First-principles data

[hybrid DFT (HSE06)] periclase (magnesium oxide), vacancy-titanium pair (V_O–Ti_Mg), charge-state-specific ground-state geometry (remark: the supercell may bias an open shell's anisotropy; not checked against measurements): defect level E(+1/0) − E_v, hydrostatic strain with ΔV/V₀ = -1.5% = 4.627 eV, defect level E(+1/0) − E_v, hydrostatic strain with ΔV/V₀ = +1.5% = 4.593 eV, ε(+1/0) − E_VBM at -2% (001) biaxial strain, lowest-energy orientation = 4.603 eV, ε(+1/0) − E_VBM at +2% (001) biaxial strain, lowest-energy orientation = 4.577 eV, ε(+1/0) − E_VBM for the lowest-energy orientation under [110] uniaxial stress at -1% strain = 4.588 eV, ε(+1/0) − E_VBM for the lowest-energy orientation under [110] uniaxial stress at +1% strain = 4.563 eV